Simulation summary

Calculations on the band of the skeletal bend at CH bonded to two C and Hf (mixed with the skeletal bend at C bonded to three C and Hf; Hf-C stretch of CH bonded to two C and Hf; the 3rd highest in wavenumber of 3 such; one mode per cell) at the reacting site after the step O-H* + Hf(MeCp)2Me(OMe) → O-Hf(MeCp)Me(OMe)* + MeCpH on α-cristobalite SiO2(101) with 4.9 single silanols per nm² (1.6 nm² cell) with r2SCAN+rVV10 (remark: such values missed their lab check in r2SCAN+rVV10; the product may have lower forms) yield a band position (harmonic approximation) of 357 cm-1 and a ν̃_harm with H replaced by ²H of 328 cm-1. With DD-RSH-CAM, we obtain for interstitial chlorine (Cl_i) in YAG (Al5Y3O12) in No. 230 (remark: a lower state may be missing; the guest may have taken a host atom's site; this method missed its lab check on levels) an E_ZPL (hole capture, initial charge -1) of 4.61 eV, a Franck–Condon relaxation energy on hole trapping by the -1 charge state of 2.59 eV, a peak emission energy Eem for hole capture at charge -1 (if radiative) of 2.02 eV and a luminescence band width at room temperature for capture of a hole by the defect with charge -1 of 0.98 eV. With r²SCAN, we obtain for a scandium substitutional on aluminum next to a boron substitutional on aluminum (Sc_Al–B_Al) in AlN (charge 0, C1 symmetry, local vibrational mode: the highest of 2, mainly a stretch of N-B, in a phonon gap) a mode kinetic energy fraction on the defect B of 0.19, a squared amplitude of the normalised mass-weighted eigenvector on one N atom at a distance of 1.66 Å from the defect B of 0.14, a squared amplitude of the normalised mass-weighted eigenvector on one N atom at a distance of 1.62 Å from the defect B of 0.12, a squared amplitude of the normalised mass-weighted eigenvector on one N atom at a distance of 1.68 Å from the defect B of 0.06 and a squared amplitude of the normalised mass-weighted eigenvector on one N atom at a distance of 1.73 Å from the defect B of 0.03. With r²SCAN, we obtain for an In atom (bonded to 5 O; to 6 O without the defect; 2.15 Å from the defect) at an O vacancy (charge +2; the missing O was bonded to 4 In; nearest metals In at 2.2 Å, In at 2.4 Å, In at 2.6 Å, Ga at 2.7 Å and In at 2.8 Å) in amorphous 2:3:1 indium-gallium-zinc oxide (remark: such values missed their lab check, which had only other elements; a learned potential made the glass) a ¹¹⁵In NMR quadrupolar coupling parameter C_Q of -319 MHz and an electric-field-gradient (EFG) asymmetry η of 0.35. Calculations on Be on Ga's site next to a vacancy of As in zinc-blende GaAs in F-43m (charge 0, Cs symmetry) with HSE06 at r2SCAN's lattice yield an average Be–As bond length (3 bonds of the defect Be, 64-site supercell, single k-point) of 2.212 Å. Calculations on InP (space group F-43m) doped with 3.1×10²⁰ cm⁻³ B occupying 1.56% of the In sublattice (periodic dopant array, charge state q = 0, cell fixed to the undoped r2SCAN+rVV10 lattice, no SOC) with r²SCAN (remark: the same calculation in HSE06 missed its lab check) yield a calculated Eg(doped) − Eg(undoped), taken between host-like band edges of -0.091 eV. With B3LYP-D4/C-PCM, we obtain for the seventh transition state in the aqueous cleavage of the Si-O bond of Si(NH2)2(OH)-OSiH3 (a cluster model of silicon oxynitride) by H3PO4 with H3O⁺ (3 further explicit waters, etchant at 1 mol/L, its parts already together, associative path; at this point: H transfer) a Si-O bond distance (bond to the leaving group) of 1.826 Å and an imaginary-mode frequency νi (magnitude) of 505 cm-1. With HSE06 ΔSCF on r2SCAN+rVV10 geometries, we obtain for a surface Zn atom (bonded to 2 O and 2 F, and to O of the adsorbate; 1.0 Å below the adsorbate-free surface's top heavy atom) beside intact adsorbed RuO4 on fluorinated wurtzite ZnO(10-10), with 11.9 F per nm² (coverage 0.75 per nm²) (remark: its lab check passed, but had no case like this; the surface is metastable, as it has a lower form) a Zn 2p3/2 chemical shift referenced to the substrate's own Zn 2p3/2 line of 0.12 eV. With rev-vdW-DF2, we obtain for OH adsorbed on Al/Co-terminated CoAl(110) precovered with 6.6 AlCl per nm² (0.91 nm² cell) (remark: this method missed its lab check on clean surfaces) a formation energy referenced to gas-phase H2O and H2 of -0.68 eV and a ΔE_ads relative to the clean surface (positive = weaker adsorption) of 0.19 eV. With HSE06, we obtain for a scandium substitutional on gallium next to a calcium substitutional on gallium (Sc_Ga–Ca_Ga) in GaN (charge 0, spin 1/2, about C1 symmetry, nucleus: Ga with 4 N at 1.93 to 1.95 Å, 3.36 Å from the atom with the most spin) a ⁶⁹Ga quadrupole coupling constant of -3.93 MHz, an EFG asymmetry (Vxx − Vyy)/Vzz of 0.36, an atomic spin population (Voronoi partitioning) of -0.002 electrons, a site-projected net spin of s character (PAW sphere) of -0.001 electrons and a p-projected spin magnetization within the atom's PAW sphere of -0.001 electrons. With RPBE-D3//r2SCAN+rVV10, we obtain for HBr adsorbed on bare monoclinic WO3(001) (coverage 0.92 per nm², intact) (remark: not checked against measurements; at best metastable, as a reacted form is lower in r2SCAN+rVV10) an adsorption energy E_ads (negative = exothermic) of -0.39 eV. Calculations on the second intermediate in the aqueous cleavage of the Zr-O bond of ZrF3-OSi(OH)3 (a cluster model of a silicate of Zr) by HCl (3 further explicit waters, etchant at 1 mol/L, its parts already together, a path on which the metal first binds the new group; at this point: with the bond whole and a new group other than water on the metal) with ωB97M-V/SMD//B3LYP-D4 yield a Zr–O(leaving group) Wiberg bond index of 0.34, an IAO charge on the central Zr atom of 1.80 e, a partial charge on the leaving oxygen from intrinsic atomic orbital analysis of -0.88 e and a Wiberg index of the Zr–Cl bond just formed of 0.64. Calculations on the reaction AlCl3* → AlCl2* + Cl* on Al-terminated θ-CuAl2(001) precovered with 3.8 (Cp) per nm² (1.83 nm² cell) with harmonic transition-state theory on optB88-vdW//rev-vdW-DF2 (remark: the same calculation in rev-vdW-DF2 missed its lab check on clean surfaces' barriers; the surface itself rearranges; the layer rearranges into a higher form than its reference, and a lower one may exist; the search may have missed a lower arrangement of the layer; any barrier to entering the layer is left out; only an estimate, as no saddle converged; may be too fast, as any rise to the separated fragments isn't counted) yield a base-10 logarithm of the reaction probability per incident gas molecule at 300 °C, if not blocked by the layer of -6.1. With PBEsol on r2SCAN geometries, we obtain for the recoil ejection of Hf from the surface of fluorinated m-HfO2(001) (7.6 bridging F nm⁻²) (kick 50° from the outward normal at a random open azimuth to the Hf atom, which has 4 Hf-O and 2 Hf-F bonds to the surface and lies 1.13 Å below the highest atom, 1.06 nm² cell at 0 K) (remark: not checked against measurements) an energy to remove a neutral Hf atom to infinity without relaxation of 25.34 eV. With PBEsol on r2SCAN geometries, we obtain for vacancy-mediated migration of yttrium in MoSi2 in No. 139 (on the Mo sublattice, in a pair with one Mo vacancy) (remark: not checked against measurements; an upper bound; activation energies built on it missed their lab check) an Em in the (001) plane of 5.84 eV, an upper limit on the migration energy for diffusion in all three dimensions of 8.63 eV and a highest saddle-point energy for solute jumps, relative to the most stable solute–vacancy pair of 5.84 eV. Calculations on C on Si's site next to Hf on Si's site in β-Si3N4 in P63/m (net spin 1 μB at charge -1 and 0 μB at charge -2) with r²SCAN (remark: it has rearranged away from the named sites; one vibration describes it poorly; such barriers missed their lab check, and real ones can be far lower) yield a classical barrier for electron capture at charge state -1 (configuration-coordinate diagram) of 0.00 eV.